Calculated properties

Task: estimate the GGA-PBEsol result for a (100) slab of CaCo2Sn2 (space group I4/mmm, #139) (8.3 Å thick).
Answer: electron work function 4.1 eV

Task: estimate the optB88-vdW result for Te substituting for Se in a sheet of Ta2BSe2 (1 in 14) (remark: doubtful).
Answer: electron work function 5.3 eV